First-principles data

alpha-Al2O3, arsenic-on-aluminum substitution, total magnetic moment 1 μB for q = +1 and 0 μB for q = 0; DD-r2SCAN (remark: one charge is never the lowest (negative U); such values missed their lab check); emission bandwidth at 0 K for electron capture by a center of charge +1 0.90 eV; full width at half maximum of the emission band at 0 K for hole capture at charge 0 0.77 eV
diamond cubic Si, boron–gallium defect pair (B_Si–Ga_Si), total magnetic moment 1 μB for q = -1 and 0 μB for q = -2; HISS (remark: the pair isn't bound at some charges; such values missed their lab check); emission bandwidth at 0 K for electron capture by a center of charge -1 0.24 eV; full width at half maximum of the emission band at 0 K for hole capture at charge -2 0.15 eV
wurtzite GaN, indium–hydrogen defect pair (In_Ga–H_i), spin-polarized, total moment 1 μB at charge state 0 and 0 μB at charge state -1, not the lowest-energy structure but a metastable one at charge state 0; DD-r2SCAN (remark: one charge is never the lowest (negative U); the pair isn't bound at some charges; such values missed their lab check); full width at half maximum of the emission band at 0 K for hole capture at charge -1 0.42 eV
cubic Y2O3 (space group Ia-3), antimony-on-yttrium substitution, Y site with O coordination number 6 and average bond distance 2.28 Å, supercell moment 1 μB for charge +1, 0 μB for charge 0; HSE06 hybrid DFT (remark: one charge is never the lowest (negative U); the host also self-traps holes; such values missed their lab check); full width at half maximum of the emission band at 0 K for hole capture at charge 0 0.53 eV
4H-SiC, arsenic–chlorine defect pair (As_Si–Cl_C), on the hexagonal C and hexagonal Si sites, net moment 0 μB at charge 0 and 1 μB at charge -1; HISS (remark: depends on the cell's size; such values missed their lab check); full width at half maximum of the emission band at 0 K for hole capture at charge -1 0.47 eV
wurtzite AlN, beryllium–vacancy defect pair (Be_Al–V_N), total magnetic moment 0 μB for q = +2 and 1 μB for q = +1; HSE06 hybrid DFT (remark: such values missed their lab check); emission bandwidth at 0 K for electron capture by a center of charge +2 0.55 eV
monoclinic HfO2 (space group P21/c), Si on Hf's site next to a vacancy of O, on the O site with 3 Hf neighbours at a mean 2.08 Å, net spin 1 μB at charge +1 and 0 μB at charge 0, in a metastable form at charge +1; DD-r2SCAN (remark: one charge is never the lowest (negative U); the host also self-traps holes; such values missed their lab check); full width at half maximum of the emission band at 0 K for hole capture at charge 0 0.58 eV
cubic diamond (C), substitutional cobalt, total magnetic moment 0 μB for q = +1 and 1 μB for q = 0; r2SCAN meta-GGA (remark: such values missed their lab check); emission bandwidth at 0 K for electron capture by a center of charge +1 0.23 eV; full width at half maximum of the emission band at 0 K for hole capture at charge 0 0.26 eV
monoclinic Ga2O3, calcium–hydrogen defect pair (Ca_Ga–H_i), Ga site with O coordination number 6 and average bond distance 2.00 Å, supercell moment 1 μB for charge +1, 0 μB for charge 0; HISS (remark: such values missed their lab check); emission bandwidth at 0 K for electron capture by a center of charge +1 0.59 eV
β-Si3N4, germanium–phosphorus defect pair (Ge_Si–P_Si), total magnetic moment 0 μB for q = +1 and 1 μB for q = 0; HISS (remark: one charge is never the lowest (negative U); such values missed their lab check); full width at half maximum of the emission band at 0 K for hole capture at charge 0 0.72 eV